Q: What does PBE0-D3(BJ)//ωB97X-D3(BJ) give for the gas-phase dissociative electron attachment e⁻ + SnCl4(SMe2) → SnCl3(SMe2)⁻ (as loosely held pieces) + Cl (remark: not checked against measurements)?
A: The thermochemical threshold energy at 0 K is -0.31 eV.

Task: estimate the r²SCAN-D4//ωB97X-D3(BJ) result for the gas-phase electron-impact dissociative ionization e + Pt(CO)$_2$ → Pt(CO)⁺ + CO + 2e (remark: not checked against measurements).
Answer: thermochemical threshold energy at 0 K 11.75 eV

Q: What does ωB97M-V//ωB97X-D3(BJ) give for the gas-phase ion-pair formation e⁻ + GeMe3(SiMe3) → GeMe2(SiMe3)⁺ + CH3⁻ + e⁻ (remark: not checked against measurements)?
A: The thermochemical threshold energy at 0 K is 9.20 eV.

Q: What does B2GP-PLYP-D3(BJ)//ωB97X-D3(BJ) give for the gas-phase dissociative electron attachment e⁻ + Mo(EtCp) → Mo + EtCp⁻ (remark: not checked against measurements)?
A: The thermochemical threshold energy at 0 K is 0.68 eV.

Task: estimate the ωB97M-V//ωB97X-D3(BJ) result for dissociative ionization of gas-phase CF$_3$CH$_2$CF$_3$ by electron impact to give CF$_3$CH$_2$CF$_2$⁺ + F + 2e⁻ (parent molecule: 1,1,1,3,3,3-hexafluoropropane).
Answer: thermochemical threshold energy at 0 K 13.55 eV

Task: estimate the B2GP-PLYP-D3(BJ)//ωB97X-D3(BJ) result for the gas-phase dissociative electron attachment e⁻ + ScS → Sc + S⁻ (remark: not checked against measurements).
Answer: thermochemical threshold energy at 0 K 2.84 eV

Q: What does B2GP-PLYP-D3(BJ)//ωB97X-D3(BJ) give for gas-phase negative ion formation via e⁻ + MoF$_5$Cl → MoF$_4$Cl⁻ + F (remark: not checked against measurements)?
A: The thermochemical threshold energy at 0 K is -0.04 eV.

Task: estimate the PBE0-D3(BJ)//ωB97X-D3(BJ) result for dissociative ionization of gaseous MoH$_2$F$_4$ by electron impact to give rearranged MoH$_2$F$_3$⁺, neutral F and 2 outgoing electrons (remark: not checked against measurements).
Answer: thermochemical threshold energy at 0 K 12.31 eV

Q: What does PBE0-D3(BJ)//ωB97X-D3(BJ) give for the gas-phase ion-pair formation e⁻ + MgH(iPr) → MgH⁻ + iPr⁺ + e⁻ (remark: not checked against measurements)?
A: The thermochemical threshold energy at 0 K is 8.56 eV.

Q: What does PBE0-D3(BJ)//ωB97X-D3(BJ) give for the negative-ion formation pathway W(OH) + e⁻ → OH⁻ + W in the gas phase (remark: not checked against measurements; includes a large, rough spin-orbit shift; a ground state's spin is unsure)?
A: The thermochemical threshold energy at 0 K is 2.50 eV.

Q: What does ωB97M-V//ωB97X-D3(BJ) give for the gas-phase ion-pair formation e⁻ + MoCp2Cl → MoCpCl⁺ + Cp⁻ + e⁻ (remark: not checked against measurements)?
A: The thermochemical threshold energy at 0 K is 8.47 eV.

Task: estimate the PBE0-D3(BJ)//ωB97X-D3(BJ) result for the gas-phase dissociative ionization e⁻ + ZrCpBr3 → ZrBr3 + Cp⁺ + 2 e⁻ (remark: not checked against measurements).
Answer: thermochemical threshold energy at 0 K 12.46 eV

Q: What does B2GP-PLYP-D3(BJ)//ωB97X-D3(BJ) give for I⁻ production by DEA to gas-phase CI$_3$ with CI$_2$ as the neutral fragment (remark: not checked against measurements)?
A: The thermochemical threshold energy at 0 K is -0.92 eV.

Task: estimate the B2GP-PLYP-D3(BJ)//ωB97X-D3(BJ) result for the gas-phase dissociative electron attachment e⁻ + TeH(NMe2) → Te(NMe2) + H⁻ (remark: not checked against measurements).
Answer: thermochemical threshold energy at 0 K 1.90 eV

Q: What does CCSD(T)//ωB97X-D3(BJ) give for the gas-phase dissociative electron attachment e⁻ + GeBrI → GeI⁻ + Br (remark: not checked against measurements)?
A: The thermochemical threshold energy at 0 K is 1.76 eV.

Q: What does PBE0-D3(BJ)//ωB97X-D3(BJ) give for the gas-phase dissociative ionization e⁻ + SiEtF3 → SiEtF2 + F⁺ + 2 e⁻ (remark: not checked against measurements)?
A: The thermochemical threshold energy at 0 K is 24.19 eV.

Q: What does PBE0-D3(BJ)//ωB97X-D3(BJ) give for the negative-ion formation pathway Ca(O$_2$CH) + e⁻ → O$_2$CH⁻ + Ca in the gas phase (remark: not checked against measurements)?
A: The thermochemical threshold energy at 0 K is 1.33 eV.

Q: What does ωB97M-V//ωB97X-D3(BJ) give for the gas-phase dissociative ionization e⁻ + ZnH(iPr) → Zn(iPr)⁺ + H + 2 e⁻ (remark: not checked against measurements)?
A: The thermochemical threshold energy at 0 K is 10.04 eV.

Q: What does r²SCAN-D4//ωB97X-D3(BJ) give for the gas-phase dissociative ionization e⁻ + TaF5(OH2) → TaF5 + H2O⁺ + 2 e⁻ (remark: not checked against measurements)?
A: The thermochemical threshold energy at 0 K is 13.25 eV.

Task: estimate the CCSD(T)//ωB97X-D3(BJ) result for the gas-phase dissociative electron attachment e⁻ + LaBr → La⁻ + Br (remark: not checked against measurements; includes a large, rough spin-orbit shift; a ground state's spin is unsure; an atom's spin-orbit lowering may be too small).
Answer: thermochemical threshold energy at 0 K 3.94 eV

Task: estimate the ωB97M-V//ωB97X-D3(BJ) result for the gas-phase ion-pair formation e⁻ + Co(SiCl3)(CO) → Co(CO)⁺ + SiCl3⁻ + e⁻ (remark: not checked against measurements).
Answer: thermochemical threshold energy at 0 K 6.71 eV

Q: What does PBE0-D3(BJ)//ωB97X-D3(BJ) give for the gas-phase dissociative electron attachment e⁻ + Si(SiMe3)Cl3 → Si(SiMe3)Cl2⁻ + Cl (remark: not checked against measurements)?
A: The thermochemical threshold energy at 0 K is 2.49 eV.

Task: estimate the B2GP-PLYP-D3(BJ)//ωB97X-D3(BJ) result for Cl⁻ formation from gaseous CH$_3$CCl$_3$ by electron-induced ion-pair dissociation, leaving CH$_3$CCl$_2$⁺ (parent molecule: 1,1,1-trichloroethane) (remark: not checked against measurements).
Answer: thermochemical threshold energy at 0 K 7.15 eV

Task: estimate the ωB97M-V//ωB97X-D3(BJ) result for O⁻ production by DEA to gas-phase SOBr with SBr as the neutral fragment (remark: not checked against measurements).
Answer: thermochemical threshold energy at 0 K 3.17 eV

Q: What does PBE0-D3(BJ)//ωB97X-D3(BJ) give for the gas-phase dissociative ionization e⁻ + VEtCl3 → VEtCl2⁺ + Cl + 2 e⁻ (remark: not checked against measurements)?
A: The thermochemical threshold energy at 0 K is 11.48 eV.

Task: estimate the PBE0-D3(BJ)//ωB97X-D3(BJ) result for gas-phase negative ion formation via e⁻ + AsFBr → AsF⁻ + Br (remark: not checked against measurements).
Answer: thermochemical threshold energy at 0 K 1.84 eV

Q: What does B2GP-PLYP-D3(BJ)//ωB97X-D3(BJ) give for H⁻ formation from gaseous WH$_2$F by electron-induced ion-pair dissociation, leaving WHF⁺ (remark: not checked against measurements)?
A: The thermochemical threshold energy at 0 K is 10.73 eV.

Task: estimate the CCSD(T)//ωB97X-D3(BJ) result for the gas-phase reaction e + SbO$_2$Br → SbOBr + O⁺ + 2e (remark: not checked against measurements).
Answer: thermochemical threshold energy at 0 K 15.84 eV

Q: What does PBE0-D3(BJ)//ωB97X-D3(BJ) give for the gas-phase ion-pair formation e⁻ + ReMe → Re⁺ + CH3⁻ + e⁻ (remark: not checked against measurements)?
A: The thermochemical threshold energy at 0 K is 9.77 eV.

Q: What does ωB97M-V//ωB97X-D3(BJ) give for dissociative electron attachment to gas-phase Ru(CO)$_5$ producing Ru(CO)$_4$⁻ and CO (remark: not checked against measurements)?
A: The thermochemical threshold energy at 0 K is -0.42 eV.

Q: What does PBE0-D3(BJ)//ωB97X-D3(BJ) give for the gas-phase dissociative ionization e⁻ + CuCl(NH2) → Cu(NH2) + Cl⁺ + 2 e⁻ (remark: not checked against measurements; the double hybrid and the other functionals disagree)?
A: The thermochemical threshold energy at 0 K is 16.62 eV.

Q: What does CCSD(T)//ωB97X-D3(BJ) give for the gas-phase dissociative electron attachment e⁻ + CH2FCF2 → CH2=CF2 + F⁻ (parent molecule: 1,1,2-trifluoroethyl radical) (remark: not checked against measurements)?
A: The thermochemical threshold energy at 0 K is -1.44 eV.